Simulation summary

| Formula | Case | Functional | Remark | Result |
|---|---|---|---|---|
| Cl substituting for Al at the coincidence interface of Al3Sc(111) with Si-terminated 3C-SiC(111) | areal solute density 1/1.16 nm⁻², commensurate 4:13 surface cells, θ = 13.9°, ε(SiC) = 4.1%, 4.1% | r2SCAN meta-GGA | not checked against measurements; an idealized interface, with no sites tried inside the SiC; the conductor would break within itself first | free-surface segregation energy from a substitutional site in bulk Al3Sc (negative if bound) (solute on the Al3Sc fracture surface) -3.37 eV |
| Sc_Al substitutional defect at the Al3Sc(111)/Ru(0001) coincidence-lattice interface | 1 antisite per 0.87 nm², 3:13 surface-cell coincidence, twist 16.1°, Ru strain 2.7% and 2.7% | r2SCAN meta-GGA | not checked against measurements; an idealized interface, with no sites tried inside the Ru; the conductor would break within itself first | free-surface segregation energy from a substitutional site in bulk Al3Sc (negative if bound) (antisite atom on the Al3Sc fracture surface) -0.67 eV |